InGaP2 in P3m1, at 1.5 GPa
functional: PET-OMat-S+D3(BJ) (machine-learned potential)
mean lattice thermal conductivity at 300 K: 36.96 W/(m K)
lattice thermal conductivity across the c axis at 300 K: 38.95 W/(m K)
lattice thermal conductivity along the c axis at 300 K: 32.98 W/(m K)
mean lattice thermal conductivity at 300 K with a single isotope of each element: 38.08 W/(m K)

orthorhombic SnInTi in Cmcm, no. 63
functional: r²SCAN
remark: without LO-TO splitting
highest zone-center phonon: 234 cm-1

rhombohedral B2AsSb in R3m, no. 160
functional: MACE-MPA-0 (machine-learned potential)
remark: without LO-TO splitting
highest zone-center phonon: 512 cm-1

monoclinic Al3GaN3As in Pm, no. 6, uniaxial strain ε = -0.8% along [100]
functional: GGA-PBEsol
lowest optical phonon at the zone centre (negative if imaginary): 82.71 cm⁻¹

Li4Se3S in P3m1
functional: GGA-PBEsol
volume: 18 Å³/atom

tetragonal Cu2TaScCa in I-4m2, no. 119
functional: rSCAN
calculated band gap: 0.0 eV

rhombohedral Ag3K2RbSb2 in R-3m, no. 166
functional: PET-MAD-S 1.6 (machine-learned potential)
elastic Debye temperature: 152.8 K

monoclinic ThLi2GeS4 in P2/m, no. 10
functional: revTPSS
hole mass (harmonic mean over directions): 0.384 m_e

Al2GaB2P5 in Cm, +4.5% uniaxial strain along [010], other dimensions held
functional: r²SCAN
remark: without LO-TO splitting
highest zone-center phonon: 682 cm-1

Zn3MoN4 in Pmn21, -1% biaxial strain in the (001) plane
functional: GGA-PBEsol
energy relative to the unstrained cell: 2.117 meV/atom
mean in-plane stress, positive in tension: -2.860 GPa

cubic MoV in Pm-3m, no. 221
functional: WC
calculated band gap: 0.0 eV

monoclinic Zn3PI3 in Pm, no. 6, uniaxial strain ε = -3.6% along [100]
functional: GGA-PBEsol
static dielectric constant: 9